Simulation summary

[GGA-PBEsol] orthorhombic FeIrCo₄ (Pmmm) (remark: not the ground state): formation energy per atom = 0.1 eV atom⁻¹
[BEEF-vdW] tetragonal CaRuNiSi₂ (I4̄m2) (remark: doubtful: it includes the strain energy of another functional's geometry): formation energy per atom = -0.6 eV atom⁻¹
[HSE] rhombohedral Hf₂WTiC₄ (R3m) (remark: doubtful: it includes the strain energy of another functional's geometry): formation energy per atom = -0.8 eV atom⁻¹
[GGA-PBEsol] rhombohedral Ga₃AlB₃N₇ (R3m): formation energy per atom = -0.7 eV atom⁻¹
[r2SCAN+D3(BJ)] monoclinic Sb₃As₅Se₁₂ (Pm): formation energy per atom = -0.2 eV atom⁻¹
[SevenNet-l3i5 (machine-learned potential)] tetragonal Ba₂LaRuS₅O (I4mm) (remark: not the ground state): formation energy per atom = -1.5 eV atom⁻¹
[r²SCAN] orthorhombic La₃Pt₄Zn₄ (Immm): formation energy per atom = -1.0 eV atom⁻¹
[GAM] tetragonal Sc₄PdIn₃ (P4/mmm) (remark: doubtful: it includes the strain energy of another functional's geometry): formation energy per atom = -0.4 eV atom⁻¹
[GGA-PBEsol] orthorhombic NbPdSi (Pnma): formation energy per atom = -0.8 eV atom⁻¹
[HSE] tetragonal AgZnVO₄ (I4̄): formation energy per atom = -1.7 eV atom⁻¹
[r²SCAN] Sr3LaAg2Zn2 (Cm): formation energy per atom = -0.2 eV atom⁻¹
[HSE] tetragonal CoIn₅ (I4/mcm) (remark: doubtful: it includes the strain energy of another functional's geometry): formation energy per atom = 0.1 eV atom⁻¹
[BEEF-vdW] Au2CuIn (I4/mmm) (remark: doubtful: it includes the strain energy of another functional's geometry): formation energy per atom = 0.0 eV atom⁻¹
[GGA-PBEsol] triclinic MoW₈Ir₃Pt₃Al₉ (P1): formation energy per atom = -0.1 eV atom⁻¹
[GGA-PBEsol] orthorhombic Cu₃Ag₂Zn (Cmmm): formation energy per atom = 0.0 eV atom⁻¹
[r²SCAN] tetragonal W₂CoPt (I4/mmm): formation energy per atom = 0.0 eV atom⁻¹
[r2SCAN+SOC] Sc4Rh3Cu (P4/mmm) (remark: doubtful: it includes the strain energy of another functional's geometry): formation energy per atom = -0.9 eV atom⁻¹
[rMS-RPBEl] tetragonal Ti₄PtZn (P4/mmm) (remark: doubtful: it includes the strain energy of another functional's geometry): formation energy per atom = -0.5 eV atom⁻¹
[PET-OMAD-S (machine-learned potential)] orthorhombic In₂Ga₆As₂Bi₅Sb (Fmm2): formation energy per atom = 0.0 eV atom⁻¹
[r2SCAN+rVV10] trigonal Cs₃F₂Cl (P3̄m1): formation energy per atom = -2.7 eV atom⁻¹
[r2SCAN+D3(BJ)-ATM] rhombohedral InAlO₃ (R3c) (remark: doubtful: it includes the strain energy of another functional's geometry): formation energy per atom = -2.6 eV atom⁻¹
[TM] orthorhombic GaAl₂B₂P₃N₂ (Imm2) (remark: doubtful: it includes the strain energy of another functional's geometry): formation energy per atom = -0.1 eV atom⁻¹
[HSE] Y5HfN6 (C2/m) (remark: doubtful: it includes the strain energy of another functional's geometry): formation energy per atom = -1.9 eV atom⁻¹
[GGA-PBEsol] monoclinic ordered Ag₈Si₀.₅Ge₀.₅ (C2/m): formation energy per atom = 0.0 eV atom⁻¹